First-principles data

Within DFT (LDA), a neutral O vacancy (site 2 of 4) in TaNbO4 (I41) (24-atom cell, from the pure elements) (remark: doubtful: it includes the strain energy of another functional's geometry) is found to have an E$_f$ of 6.51 eV.